DFT results

rhombohedral YCaSe$_2$ (#166) by HISS => DOS within ~0.4 eV of E$_F$ 0.313 states/eV per atom